Simulation summary

HSE06 on r²SCAN geometries predicts that an O atom (bonded to 2 In and 2 Ga; 3.55 Å from the defect) at an O vacancy (charge +2; the missing O was bonded to 1 In, 2 Ga and 1 Zn; nearest metals In at 2.0 Å, Ga at 2.0 Å, Zn at 2.2 Å, Ga at 2.4 Å and Ga at 3.4 Å) in amorphous mixed oxide of indium, gallium and zinc in the atomic proportions 2:3:1 (remark: such values missed their lab check; a learned potential made the glass; includes a lasting rearrangement of the glass) has a ¹⁷O QCC (C_Q) of 2.15 MHz.

r2SCAN meta-GGA gives an O atom (bonded to 1 In and 3 Zn; 3.87 Å from the defect) at an O vacancy (charge +2; the missing O was bonded to 3 In; nearest metals In at 2.1 Å, In at 2.2 Å, In at 2.4 Å, Ga at 3.2 Å and In at 3.3 Å) in amorphous InGaZnO4 (remark: such values missed their lab check; a learned potential made the glass) a ¹⁷O QCC (C_Q) of -2.53 MHz and a ηQ of 0.80.